Calculated properties

| Crystal | Space group | Case | Theory | Remark | Result |
|---|---|---|---|---|---|
| pristine Ta-terminated θ-TaN (0001) surface | - | ordered monolayer of the thiol C6H6S (R-SH → RS* + ½ H2, R = phenyl), packing density 4.48 molecules/nm², 2 per supercell | BEEF-vdW on rev-vdW-DF2 geometries | this kind of calculation missed its lab check; such changes were mostly too negative; a ring has leant over, and binds through its carbons | coating-induced work function change -2.07 eV |
| elementary step SiH₂I₂* → SiH₂I* + I* on CoSi₂(111) (Si termination) with PF₃ pre-adsorbed at 1.8 per nm² | - | simulation cell of 1.12 nm² in the surface plane | r2SCAN+rVV10//rev-vdW-DF2 | the same calculation in rev-vdW-DF2 missed its lab check on clean surfaces' barriers; any barrier to entering the layer is left out | transition-state energy relative to the gas-phase reactant -0.06 eV |
| adsorbate-free W(110) | - | N atom (bonded to N and O, and to 2 W of the surface) of intact adsorbed N2O, coverage 0.88 × 10¹⁴ cm⁻² | PBEsol ΔSCF on r2SCAN+rVV10 geometries | its lab check passed, but had no case like this; at best metastable, as a reacted form is lower | N 1s binding energy (referenced to the Fermi level, calibrated to one measured line) 400.12 eV |
| HfO₂(1̄11) (monoclinic, chlorinated surface, 9.2 Cl/nm²) | - | reaction Hf* + CNCH3(g) → Hf(CNCH3)* at a top Hf atom (originally bonded to 4 O and 3 Cl), lateral cell area of 1.31 nm² | HSE06-D3(BJ)//r2SCAN+rVV10 | not checked against measurements; includes the strain of a crowded layer; may include a rearrangement of the surface | reaction energy for uptake of the ligand -1.32 eV |
| La-doped HfO2/SiO2 on Si(001) | - | Hf atom (bonded to 6 O at 1.96 to 2.44 Å; 4.1 Å into the amorphous HfO2 from the SiO2/HfO2 interface nearest the channel's lower face) in a stack | PBEsol ΔSCF on HSE06 geometries | atoms' shifts narrowly missed their lab check; one small model of the interface; a final state kept from drawing electrons into an empty level; the frozen core made Hf's shifts 21% too large in test molecules | Hf 4f core-electron binding energy shift (ΔCEBE), with the a-HfO₂ interior average set to zero 0.11 eV; Hf 4f binding-energy shift in the initial-state approximation, referenced to the mean line inside the amorphous HfO₂ layer 0.11 eV; Hf 4f binding-energy shift due to final-state effects (reference: average line inside the amorphous HfO₂ film) 0.00 eV |
| niobium arsenide | I4₁md | cleavage along the (001) plane, NbAs-type lattice, fracture surfaces ending in Nb and As respectively, their top layers 1.97 Å apart in the bulk | RPBE on rescaled r2SCAN geometries | not checked against measurements | ideal work of separation W_sep to create two unrelaxed surfaces 3.60 J/m2; critical stress σc for rigid cleavage, estimated at the r²SCAN peak-stress opening 25.8 GPa |
| reconstructed OH-terminated amorphous SiO₂ surface with 0.7 HF/nm² added | - | recoil ejection of SiF(OH) from the surface, T = 0 K, supercell area 1.45 nm², outward normal recoil of the whole SiF(OH) species, with its Si atom 2.58 Å deeper than the topmost atom and 2 Si–O bonds to the surface | r²SCAN | a learned potential made the glass | mean length of its Si-O bonds to the surface before the kick 1.61 Å; Si–O distance inside the group before the recoil kick 1.59 Å; Si–F distance inside the group before the recoil kick 1.59 Å; O–H distance inside the group before the recoil kick 0.98 Å; pre-recoil total Bader charge of the fragment 1.60 e; QTAIM charge of the kicked Si atom prior to the kick 3.24 e |
| silicon (100)-(2×1) with a single chlorine on each dimer atom | - | etch step Cl(g) → Cl (on its neighbour Si), with the surface's C-Si (the named bond) parted (the first reaction of Cl• near the C-Si dimer bond of (*Si)2(*SiCl)CCl; C in place of the reacting Si atom), lateral cell area of 1.18 nm² | rev-vdW-DF2//r2SCAN+rVV10 | r2SCAN+rVV10 missed its lab check on barriers; another bond may react more easily; its electronic state is in doubt; semilocal DFT tends to lower or remove radicals' barriers; the etchant has already bound at the start; the saddle may be that of another motion | activation barrier from an intermediate 0.58 eV |
| non-crystalline In-Zn oxide of metal composition In:Zn = 5:1 | - | O atom (bonded to 4 In; to 3 In without the defect; 2.74 Å from the defect) at interstitial H (charge -1; as H on metal; nearest metals In at 1.8 Å, Zn at 1.9 Å, In at 2.8 Å, Zn at 2.9 Å and In at 2.9 Å) | r²SCAN | not checked against measurements; a learned potential made the glass; usually not the lowest form at this charge; without the cell's charged background, about 0.2 eV higher per unit of positive charge; with the core hole its sign may differ | initial-state O 1s core-level binding energy shift relative to the O average in the defect-free film -0.57 eV; initial-state O 1s core-level binding energy shift relative to the same atom in the defect-free structure -0.36 eV |
| amorphous In-Ga oxide (In:Ga = 1:1) | - | Ga atom (bonded to 4 O at 1.81 to 1.93 Å), defect-free, quenched sample 5 | HSE06 on r2SCAN geometries | such values missed their lab check; a learned potential made the glass | ⁷¹Ga QCC (C_Q) -27.7 MHz |
| zinc-blende gallium arsenide | - | zinc–vacancy defect pair (Zn(Ga)–v(As)), charge -1, spin 1/2, about Cs symmetry, nucleus: Ga with 3 As at 2.51 to 2.64 Å and 1 Ga at 2.88 Å, 3.55 Å from the atom with the most spin, mean of 2 alike | PBEsol on HSE06 geometries | this charge is never the stable one; the isotropic part lacks core polarization | ⁶⁹Ga isotropic hyperfine coupling 221 MHz; anisotropic part (A∥ − a_iso)/2 of the ⁶⁹Ga hyperfine interaction 6.21 MHz |
| germanium | Fd3̄m | Mn substituting for Ge at an undissociated screw dislocation, Burgers vector 1/2⟨110⟩, line along ⟨110⟩, core structure: glide set, reconstructed with a double period, one defect per 16.1 Å of line | r²SCAN | not checked against measurements | Fermi level above the bulk VBM at which the defect in the bulk changes between charge states 0 and -1 0.13 eV; Fermi level above the bulk VBM at which the defect in the bulk changes between charge states -1 and -2 0.29 eV |
| N at a subsurface interstitial site of the Al/Ru-terminated RuAl(110) surface | - | least strongly bound atom of the N adlayer (5.3 nm⁻², 4 per cell), lowest-energy site at a depth of 2.15 to 4.3 Å, other adatoms remaining on the surface | RPBE on rescaled rev-vdW-DF2 geometries | the same calculation in rev-vdW-DF2 missed its lab check on pure metals | E − E(N on surface) 1.13 eV |
| (101̄0) surface of AlN with one NH₂ group on each outermost aluminum atom and one hydrogen atom on each outermost nitrogen atom | - | reaction N-AlMeCl* + NH2 → N-AlMe(NH2)* + Cl (ligand's substitution by a radical; following N-H* + AlMe2Cl → N-AlMeCl* + CH4; the grafted Al is bonded to one N and one NH2 of the surface), periodic cell with a 0.93 nm² cross section | r2SCAN+rVV10 | - | slab HOMO energy vs. vacuum before reaction -5.77 eV; pre-reaction slab LUMO (vs. vacuum) -1.59 eV; Δμz per cell at the TS relative to the surface before reaction (z along the outward normal) 0.25 e Å |
| Ti₂AlC | P6₃/mmc | bound Ar–vacancy pair, with the vacancy on the Ti site,, Ar–vacancy complex with 5 Ti and 7 Al neighbours plus one Al-on-Ti antisite, vacancy formation included, μ_Ar = Ar gas, μ_Ti = pure Ti | RPBE on rescaled r2SCAN geometries | not checked against measurements | solution energy without ZPE correction 6.63 eV; solution energy with zero-point vibrational energy (ZPVE) evaluated at the r2SCAN level 6.67 eV |
| CH₃CH₂OH* → CH₃CH₂O* + H* step on the (0001) facet of Ru precovered with 1.3 DMPD per nm² | - | 1.59 nm² cell, dmpd: 2,4-dimethylpentadienyl | optB88-vdW//rev-vdW-DF2 | the same calculation in rev-vdW-DF2 missed its lab check on clean surfaces' barriers | activation energy (Ea) relative to the adsorbed reactant state 0.64 eV; reverse activation energy relative to the separately adsorbed products 1.27 eV |
| pristine Pt(111) surface | - | reaction OMe* + H* → MeOH (ligand's removal by adsorbed hydrogen; following MeOH → OMe* + H*), 1.07 nm² slab cell | r2SCAN+rVV10 | not checked against measurements; its electronic state is in doubt | energy change of reaction, final state = separated products 0.18 eV; reaction energy to the adsorbed products, before desorption -0.52 eV; desorption energy of the gaseous product 0.70 eV |
| the aqueous cleavage of the Si-O bond of SiH(SiH3)2-OH (a cluster model of silicon) by water | - | 3 further explicit waters, in pure water, associative path | PBE0-D3(BJ)/SMD//B3LYP-D4 | this method missed its lab check | Gibbs free energy of association of the separated reactants into the reactant complex at 25 °C 8.4 kJ mol⁻¹; Gibbs free energy of the first intermediate (adduct) relative to the separated reactants at 25 °C 89.3 kJ mol⁻¹; Gibbs free energy of the second intermediate (adduct) relative to the separated reactants at 25 °C 83.4 kJ mol⁻¹; free energy at 25 °C of the third activated complex (cleavage of the Si-O bond) with the separated reactants taken as zero 86.1 kJ mol⁻¹; G(product complex) − G(separated reactants) at 25 °C 8.7 kJ mol⁻¹ |
| unsupported 6-cation-layer (010) slab cleaved from ferroelectric o-ZrO₂ (Pca21) | - | polarization along c, 2×1 supercell of 54 Å², unpassivated, 1 La on Zr sites plus 1 H_i, dopants in the first subsurface cation layer | r2SCAN+rVV10 | this method missed its lab check; the doped film is only metastable with the dopants in the middle | energy change on moving La from the middle of the film to the given site (negative if favorable) -0.500 eV per La |
| gaseous MoCl2Br3 | - | name: tribromodichloromolybdenum | binary-encounter-Bethe (BEB) theory on G0W0 levels//ωB97X-D3(BJ) | not checked against measurements | electron-impact ionization rate constant (Maxwellian EEDF, Te = 2 eV) 7.8e-16 m³/s; electron-impact ionization rate constant (Maxwellian EEDF, Te = 3 eV) 6.4e-15 m³/s; electron-impact ionization rate constant (Maxwellian EEDF, Te = 5 eV) 4e-14 m³/s; electron-impact ionization rate constant (Maxwellian EEDF, Te = 10 eV) 2e-13 m³/s |
| α-alumina | - | chlorine–lanthanum defect pair (Cl(O)–La(Al)), charge 0, spin 1/2, about C1 symmetry, nucleus: La with 8 O at 2.16 to 2.81 Å and 1 Cl at 2.61 Å, part of the defect and with the most spin | r2SCAN on HSE06 geometries | this charge is never the stable one | local spin population from Voronoi analysis 0.322 electrons |
| H interstitial in amorphous In-W-O (In:W = 5:1) | - | structure 5, 165 atoms per cell | HISS + transition-state theory with r2SCAN prefactors | a learned potential made the glass; the activation energy is too high, to judge by measurements on In-Ga-Zn oxides | defect diffusivity at 100 °C in charge state +1, as log10(D in cm²/s) -16.0; defect diffusivity at 200 °C in charge state +1, as log10(D in cm²/s) -12.9; defect diffusivity at 300 °C in charge state +1, as log10(D in cm²/s) -10.9; defect diffusivity at 400 °C in charge state +1, as log10(D in cm²/s) -9.5 |
| thermal ALD of Mo5Si3 on Si-terminated Mo5Si3(110) from MoH2Cp2, then Si2Cl6, then H2 | - | doses: 10 Pa for 2 s then 100 Pa for 10 s then 100 Pa for 10 s, with 5 s purges | a mean-field microkinetic model on rev-vdW-DF2 (worse than guessing on published processes) | this model missed its lab check; the model has no sink for the precursor's carbon, so any that stays limits growth; no growth of Mo5Si3, with solid MoC favoured; that may be false, as this functional puts deposition too far uphill | net number of Mo atoms deposited per unit area per cycle at 300 °C 0.00 atoms/nm²; net number of Si atoms deposited per unit area per cycle at 300 °C 0.00 atoms/nm²; net number of Mo atoms deposited per unit area per cycle at 400 °C 0.00 atoms/nm²; net number of Si atoms deposited per unit area per cycle at 400 °C 0.00 atoms/nm² |
| pre-reaction adduct of Rh(Me-amd)(CO)₂ and CH₃OH on the gas-phase oxidative-addition path to RhH(Me-amd)(CH₃O)(CO)₂ | - | singlet; Me-amd: N,N'-dimethylacetamidinate | ωB97M-V//ωB97X-D3(BJ) | not checked against measurements | enthalpy change from the free reactants at 298 K -24.4 kJ mol⁻¹ |